DFT results

When SiF2CH3* → CH3* + SiF2* on Ir(111) is calculated with optB88-vdW//rev-vdW-DF2 (remark: the same calculation in rev-vdW-DF2 missed its lab check), the reaction barrier measured from the adsorbed reactant is 0.52 eV. When COOH* → CO* + OH* on W(110) is calculated with r²SCAN+rVV10//rev-vdW-DF2 (remark: the same calculation in rev-vdW-DF2 missed its lab check), the reaction barrier measured from the adsorbed reactant is 0.43 eV. When the decomposition of surface-bound NHN to surface-bound N2 and hydrogen adatom on Mo(110) is calculated with r²SCAN+rVV10//rev-vdW-DF2 (remark: the same calculation in rev-vdW-DF2 missed its lab check), the reaction barrier measured from the adsorbed reactant is 1.22 eV. We ran RPBE//rev-vdW-DF2 on *RuO3(OH) → *RuO3 + *OH on the Al-terminated (100) facet of RuAl and found that its reaction barrier measured from the adsorbed reactant is 0.24 eV. We ran optB88-vdW//rev-vdW-DF2 on the reaction CCCC* → CCC* + C* on the Si-terminated tetragonal MoSi2(112) surface (remark: the same calculation in rev-vdW-DF2 missed its lab check) and found that its reaction barrier measured from the adsorbed reactant is 1.71 eV. When the reaction BH2* → BH* + H* on Ru(10-11) is calculated with rev-vdW-DF2 (remark: this method missed its lab check), the reaction barrier measured from the adsorbed reactant is 0.07 eV. We ran RPBE//rev-vdW-DF2 on the dissociation of adsorbed CH3NCH into adsorbed CH2NCH and H on Ni/Si-terminated NiSi(010) (b < a < c setting) and found that its reaction barrier measured from the adsorbed reactant is 0.94 eV. We ran optB88-vdW//rev-vdW-DF2 on COOH(ads) → CO(ads) + OH(ads) on C49-TiSi2(021) (Si termination, a < c < b) (remark: the same calculation in rev-vdW-DF2 missed its lab check) and found that its reaction barrier measured from the adsorbed reactant is 0.80 eV. We ran optB88-vdW//rev-vdW-DF2 on the reaction AlH(N(CH3)2)* → Al(N(CH3)2)* + H* on Al/Ir-terminated IrAl(110) (remark: the same calculation in rev-vdW-DF2 missed its lab check; a bond is so stretched that an adsorbate may be little more than its pieces) and found that its reaction barrier measured from the adsorbed reactant is 0.17 eV. When the reaction Rh(CH3)Cl2* → RhCl2* + CH3* on Rh(111) is calculated with optB88-vdW//rev-vdW-DF2 (remark: the same calculation in rev-vdW-DF2 missed its lab check), the reaction barrier measured from the adsorbed reactant is 0.33 eV. We ran RPBE//rev-vdW-DF2 on the decomposition of surface-bound CH3C(N)NH to surface-bound CH3C(N)N and hydrogen adatom on Co(0001) and found that its reaction barrier measured from the adsorbed reactant is 1.35 eV. We ran rev-vdW-DF2 on CH3NH* → CH3* + NH* on Si-terminated tetragonal WSi2(112) (remark: this method missed its lab check; the surface itself rearranges) and found that its reaction barrier measured from the adsorbed reactant is 2.36 eV. We ran rev-vdW-DF2 on the reaction CH2C(O)CHO* → CH2C(O)CO* + H* on Cu(111) (remark: this method missed its lab check) and found that its reaction barrier measured from the adsorbed reactant is 0.91 eV. We ran rev-vdW-DF2 on the reaction Mo(HBr)(NH)* → Mo(NH)* + HBr* on Mo/N-terminated β-Mo2N(001) (remark: this method missed its lab check) and found that its reaction barrier measured from the adsorbed reactant is 0.29 eV. When the reaction Al(N(CH3)2)* → Al* + N(CH3)2* on Al/Ni-terminated NiAl(110) is calculated with rev-vdW-DF2 (remark: this method missed its lab check; the saddle has no imaginary mode on a rigid slab), the reaction barrier measured from the adsorbed reactant is 1.24 eV. We ran rev-vdW-DF2 on the reaction Al(N(CH3)2)Cl2* → AlCl2* + N(CH3)2* on Al/Sc-terminated Al3Sc(111) (remark: this method missed its lab check) and found that its reaction barrier measured from the adsorbed reactant is 0.83 eV and its TS energy vs. gas-phase reactant is -1.20 eV.